DFT results

clean Si(001)-2×1, band of the Si-C stretch of CH3 bonded to Si (mixed with the wag of SiH2 bonded to C and Ge; one mode per cell) at the reacting site after the step SiH3CH3(g) → SiH2CH3* + H* (at the two atoms of one dimer (bare Si and bare Ge)), 2.4 nm² cell
functional: r²SCAN+rVV10
remark: not checked against measurements; this method's intensities are noisy on Si and Ge, and weak ones by twofold or more; the product may have lower forms
IR intensity per cell with the field normal to the surface: 13 km/mol

amorphous In-Ga-Zn oxide (In:Ga:Zn = 1:3:2), Zn atom (bonded to 4 O; 3.08 Å from the defect) at an O vacancy (charge +2; the missing O was bonded to 3 Ga; nearest metals Ga at 1.7 Å, Ga at 1.9 Å, Zn at 3.1 Å, Zn at 3.3 Å and Ga at 3.4 Å)
functional: DFT (r2SCAN)
remark: such values missed their lab check; a learned potential made the glass; includes a lasting rearrangement of the glass
C_Q(⁶⁷Zn): 23.9 MHz
electric field gradient asymmetry parameter: 0.62

NiSi (Pnma), 0.2 at.% excess Si
functional: RPBE + dilute-defect thermodynamics
remark: the same calculation in r2SCAN missed its lab check on diffusion in compounds
effective activation energy for Si vacancy-mediated diffusion along the a axis at 300 °C (formation + migration): 3.77 eV
effective activation energy for divacancy-mediated diffusion along the a axis at 300 °C (formation + migration): 3.06 eV
effective activation energy for Ni interstitial-mediated diffusion along the a axis at 300 °C (formation + migration): 4.18 eV
effective activation energy for Si interstitial-mediated diffusion along the a axis at 300 °C (formation + migration): 3.04 eV

TiO2:Ba,F (rutile, 1 Ba_Ti + 2 F_O in 16 f.u.), lowest arrangement found, stress-free, space group P1
functional: DFT (PBEsol)
remark: not checked against measurements; the rutile cell is partly reconstructed; the rutile cell can't hold a distortion that may lower it
lowest zone-centre optical mode frequency (48-atom cell, LO–TO splitting neglected): 54 cm^-1
highest optical phonon frequency at q = 0 (48-atom cell, no non-analytical correction): 843 cm^-1

dissociative electron attachment to gas-phase PHF yielding F⁻ and PH
functional: B2GP-PLYP-D3(BJ)//ωB97X-D3(BJ)
remark: not checked against measurements
thermochemical threshold at 0 K: 1.28 eV

amorphous In-Ga-Zn oxide (In:Ga:Zn = 4:1:1), O atom (bonded to 3 In and 1 Zn; 3.98 Å from the defect) at an O vacancy (charge +2; the missing O was bonded to 3 In and 1 Ga; nearest metals In at 2.2 Å, In at 2.3 Å, In at 2.4 Å, Ga at 2.4 Å and In at 3.1 Å)
functional: DFT (r2SCAN)
remark: such values missed their lab check; a learned potential made the glass
¹⁷O C_Q: 1.33 MHz
electric field gradient asymmetry parameter: 0.54

Mo(110), with half a layer of O in threefold hollows (2×1), surface Mo atom (bonded to O and 10 Mo, and to O of the adsorbate; 1.1 Å below the adsorbate-free surface's top heavy atom) beside intact adsorbed CF3COOH, coverage 0.89 per nm²
functional: r²SCAN ΔSCF on r²SCAN+rVV10 geometries
remark: its lab check passed, but had no case like this; at best metastable, as a reacted form is lower
Mo 3d5/2 binding energy (referenced to the Fermi level, calibrated to one measured line): 228.23 eV
binding energy offset of the molybdenum 3d5/2 photoemission peak from the substrate's own peak: 0.34 eV
initial-state contribution to the Mo 3d5/2 core-level shift relative to the substrate peak: 0.48 eV
final-state component of the Mo 3d5/2 CLS (referenced to the substrate line): -0.14 eV

bixbyite In2O3 (Ia-3), interstitial As
functional: hybrid DFT (HSE06)
remark: a lower state may be missing; this method missed its lab check
upper limit of the stable charge-state range: 5 e
lowest stable charge state: 0.00 e

otherwise Cl-passivated Ge(001)-2×1 surface, reaction SiH4(g) → SiH3* + H* (dissociative adsorption) at the two atoms of one dimer (bare Ge and bare Ge), 2.56 nm² cell
functional: rev-vdW-DF2//r²SCAN+rVV10
remark: not checked against measurements
product energy referenced to the separated reactants: -1.32 eV

the gas-phase dissociation LaMe2 → LaMe + CH3
functional: CCSD(T)//ωB97X-D3(BJ)
remark: not checked against measurements
BDE(0 K): 2.39 eV

monoclinic HfO2, Ti dopant on a Hf site, charge +1, spin 1/2, about C1 symmetry, nucleus: Hf with 7 O at 2.03 to 2.27 Å, 2.27 Å from the atom with the most spin
functional: hybrid DFT (HSE06)
remark: hardly checked against measurements for such a metal; the isotropic part lacks core polarization
¹⁷⁷Hf isotropic hyperfine parameter a_iso: -12.4 MHz
¹⁷⁷Hf anisotropic hyperfine parameter b (A∥ = a + 2b): -0.60 MHz

gas-phase dissociative electron attachment e⁻ + VO(OiPr) → VO + OiPr⁻
functional: PBE0-D3(BJ)//ωB97X-D3(BJ)
remark: not checked against measurements
thermochemical threshold at 0 K: 2.17 eV

monoclinic (P21/c) ZrO2 with Ge on 9.38% of the cation sites, stress-free, one quasi-random Zr29Ge3O64 cell
functional: HSE06 on r²SCAN+rVV10 geometries
remark: not checked against measurements; the polar phase is strongly distorted
energy referenced to the polar Pca21 structure: -50.3 meV per formula unit

silyl-transfer reaction TiCl4 + SiHCl3 → Ti(SiCl3)Cl3 + HCl in the gas phase
functional: PW6B95-D3(BJ)//ωB97X-D3(BJ)
remark: not checked against measurements
reaction enthalpy ΔHr (298 K): 149.8 kJ/mol

O vacancy with 2 added H atoms near the amorphous Al2O3/amorphous InGaZnO4 interface, 6.6 Å into the amorphous InGaZnO4 from interface 2
functional: HISS
remark: one site in one model; a lower structure may be missing; includes a wider rearrangement of the stack; not checked against measurements
binding energy of 2 H relative to free atoms (positive = bound), in charge state +2 before and after: 5.89 eV

SiH2I2 adsorption on fluorinated β-Ga2O3(010) (2.9 F_t and 8.7 F_br per nm²), coverage 0.73 per nm², intact
functional: RPBE-D3//r²SCAN+rVV10
remark: not checked against measurements; the surface is metastable, as it has a lower form; at best metastable, as a reacted form is lower in r2SCAN+rVV10
binding energy to the surface (negative if bound): -0.72 eV